{"compound": "NH2/NH-terminated amorphous Si3N4 (4.3 NH2/nm², 4.3 NH/nm²)", "system": "methylsilane adsorbed, 1.16 nm² cell", "method": "r2SCAN+rVV10", "remark": "one patch of a glass that a learned potential made; the slab has a lower form", "shortest Si–N distance between the molecule and the surface (Si in the molecule, N in the surface) [angstrom]": 3.05, "net charge of the adsorbed molecule by Bader charge analysis [e]": -0.02}